iron (Fe) (I4/mmm), neutral interstitial H atom (H_i), 32-atom cell, from the pure elements
functional: PET-OMat-S (machine-learned potential)
remark: doubtful
defect formation energy: 0.17 eV

cubic perovskite strontium metasilicate, neutral interstitial O (O_i), 40-atom cell, from the pure elements
functional: WC
remark: doubtful: it includes the strain energy of another functional's geometry
defect formation energy: 3.06 eV

HfZr2Se6 (P-3m1), neutral Zr monovacancy (V_Zr), 36-atom cell, from the pure elements
functional: PBE
remark: doubtful: it includes the strain energy of another functional's geometry
defect formation energy: 6.86 eV

HfCoNiSi2 (C2/m), neutral Si monovacancy (V_Si) (next to 1 Co, 3 Ni and 1 Si), 30-atom cell, from the pure elements
functional: PBEsol
defect formation energy: 2.81 eV

Hf3Zr2N5 (R-3m), neutral Hf monovacancy (V_Hf) (site 1 of 2), 40-atom cell, from the pure elements
functional: r2SCAN+rVV10
remark: doubtful: it includes the strain energy of another functional's geometry
defect formation energy: 2.84 eV

SnSi7 (P-43m), neutral Si monovacancy (V_Si) (next to 3 Si and 1 Sn), 32-atom cell, Si-rich
functional: PET-OMat-S (machine-learned potential)
defect formation energy: 2.28 eV

nickel monosilicide (NiSi) (Pmmn), neutral interstitial O atom (O_i), 32-atom cell, Si-rich
functional: PBEsol
defect formation energy: 0.61 eV

Hf3ZrO8 (Pmm2), neutral O monovacancy (V_O) (site 1 of 6), 24-atom cell, from the pure elements
functional: r2SCAN
remark: doubtful
defect formation energy: 6.48 eV

GeSiO4 (P-421m), neutral O vacancy (next to 1 Ge and 2 Si), 24-atom cell, from the pure elements
functional: MACE-MPA-0+D3(BJ) (machine-learned potential)
defect formation energy: 5.62 eV

calcium sulfate (CaSO4) (Pmn2_1), neutral Ca monovacancy (V_Ca), 24-atom cell, from the pure elements
functional: r2SCAN+D3(BJ)-ATM
remark: doubtful: it includes the strain energy of another functional's geometry
defect formation energy: 11.95 eV

TiMoN (P3m1), neutral Ti on the Mo site (Ti_Mo), 27-atom cell, from the pure elements
functional: LDA
remark: doubtful: it includes the strain energy of another functional's geometry
defect formation energy: -1.59 eV

SnSi4C3Ge2 (P3m1), neutral Ge vacancy (3-fold site), 30-atom cell, from the pure elements
functional: r2SCAN
defect formation energy: -0.30 eV

TiTaSi2 (P-6m2), neutral Ta vacancy, 36-atom cell, from the pure elements
functional: PBEsol
remark: doubtful
defect formation energy: 2.10 eV

strontium sulfite (SrSO3) (P2_1/m), neutral O monovacancy (V_O) (site 1 of 2), 30-atom cell, from the pure elements
functional: PBE+D3(BJ)
remark: doubtful: it includes the strain energy of another functional's geometry
defect formation energy: 3.58 eV

InAlAsBi (Pm), neutral interstitial As (As_i), 32-atom cell, from the pure elements
functional: r2SCAN
defect formation energy: 1.36 eV

BiInAsSb (R3m), neutral As-on-Bi antisite, 28-atom cell, from the pure elements
functional: PBEsol
defect formation energy: 0.02 eV

ScInGa2O6 (P-3m1), neutral interstitial Sc (Sc_i), 30-atom cell, from the pure elements
functional: PBE
remark: doubtful: it includes the strain energy of another functional's geometry
defect formation energy: 4.13 eV

MgGa2O4 (R3m), neutral Mg vacancy (4-fold site), 28-atom cell, from the pure elements
functional: MACE-MPA-0 (machine-learned potential)
defect formation energy: 8.59 eV

WMo2S3Se3 (Cm), neutral Cu interstitial, 27-atom cell, from the pure elements
functional: r2SCAN+rVV10
remark: doubtful: it includes the strain energy of another functional's geometry
defect formation energy: 1.83 eV

wurtzite aluminum arsenide (P6_3mc), neutral interstitial Al (Al_i), 36-atom cell, Al-rich
functional: PBEsol
defect formation energy: 2.79 eV

BiSbTe3 (R3m), neutral Te monovacancy (V_Te) (next to 3 Sb), 35-atom cell, from the pure elements
functional: PBE+D3(BJ)
remark: doubtful
defect formation energy: 1.60 eV

Ge3Si7 (R3m), neutral Ge monovacancy (V_Ge) (site 3 of 3), 30-atom cell, Si-rich
functional: SevenNet-0 (machine-learned potential)
defect formation energy: 2.35 eV

Al3InSb4 (P-43m), neutral Al on the Sb site (Al_Sb), 32-atom cell, from the pure elements
functional: LDA
remark: doubtful
defect formation energy: 2.08 eV

Nb2W2S5Se3 (P3m1), neutral S-on-Se antisite (site 2 of 3), 48-atom cell, from the pure elements
functional: PET-MAD-S 1.6 (machine-learned potential)
remark: doubtful: it includes the strain energy of another functional's geometry
defect formation energy: -0.59 eV

Cd6SSe5 (R3), neutral Se monovacancy (V_Se) (site 2 of 3), 24-atom cell, from the pure elements
functional: r2SCAN
defect formation energy: 3.13 eV

CaLaAlO4 (I4mm), neutral O monovacancy (V_O) (next to 2 Al), 35-atom cell, from the pure elements
functional: PBE
defect formation energy: 6.14 eV

K2Sn2O3 (I213), neutral O vacancy, 28-atom cell, from the pure elements
functional: WC
remark: doubtful: it includes the strain energy of another functional's geometry
defect formation energy: 4.02 eV

TaMoSe4 (Cm), neutral Se monovacancy (V_Se) (site 2 of 4), 36-atom cell, from the pure elements
functional: SevenNet-l3i5 (machine-learned potential)
remark: doubtful: it includes the strain energy of another functional's geometry
defect formation energy: 2.25 eV

InGa3As2Sb2 (P3m1), neutral As monovacancy (V_As) (next to 4 Ga), under +1.6% of biaxial strain in the (0001) plane, 32-atom cell, from the pure elements
functional: PBE
defect formation energy: 2.34 eV

ZrTiS4 (P2_1/m), neutral Zr monovacancy (V_Zr), 24-atom cell, from the pure elements
functional: SCAN
remark: doubtful: it includes the strain energy of another functional's geometry
defect formation energy: 6.64 eV

HfZr2CN2 (P-3m1), neutral N on the C site (N_C), 24-atom cell, from the pure elements
functional: rev-vdW-DF2
remark: doubtful: it includes the strain energy of another functional's geometry
defect formation energy: -1.95 eV

tricobalt tetrasulfide (Co3S4) (I4_1/amd), neutral Co monovacancy (V_Co) (4-fold site), 28-atom cell, Co-rich
functional: r2SCAN
remark: doubtful: it includes the strain energy of another functional's geometry
defect formation energy: 1.16 eV